Calculated properties

crystal & symmetry & case & method & result \\
\hline
chalcopyrite copper gallium ditelluride & - & (110) facet & r²SCAN & E$_{vac}$ − E$_{VBM}$ 4.88 eV \\
Ge$_3$B$_2$O$_9$ & No. 5 & - & GGA-PBE & ρ$_{calc}$ 2.93 g/cc; energy relative to the most stable decomposition products 4 meV/atom; energy of cohesion 5.57 eV per atom \\
Cu2Fe5S8 & P-42m & - & r²SCAN & volume 19.1 Å³ per atom \\
GaSBr & No. 156 & - & r²SCAN+rVV10 & calculated ΔE (lowest direct gap − fundamental gap, free-standing 1L) 0.00 eV; monolayer ionization potential 6.18 eV; vacuum potential step across an isolated monolayer 0.77 eV; calculated bandgap difference ΔE$_g$ (isolated layer minus bulk crystal) 0.23 eV; areal magnetization of an isolated monolayer 0 μB per nm² \\
Rb2PbF6 & Cmcm & - & r²SCAN+rVV10 & volume 15.9 Å³ per atom \\
LiYbBi & Pnma & - & r²SCAN+rVV10 & ΔE$_f$ -0.90 eV per atom \\
LuHfSbO6 & P2 & - & r²SCANh & calculated smallest direct gap 4.64 eV; calculated energy gap including spin-orbit interaction 4.61 eV; ρ$_{calc}$ 9.08 g/cc; energy relative to the most stable decomposition products 37 meV/atom \\
CuMnF4 & P-1 & - & r²SCAN+rVV10 & ρ$_{calc}$ 4.49 g/cc; energy relative to the most stable decomposition products 2 meV/atom; energy of cohesion 4.24 eV per atom \\